| compound | symmetry | theory | remark | result |
|---|---|---|---|---|
| Ca₂FeNbO₆ | P4/mmm | PBE | doubtful | net moment 0.31 μB per atom |
| PbTiO₄ | Cmmm | PBEsol | - | hole mass (harmonic mean over directions) 1.746 m_e |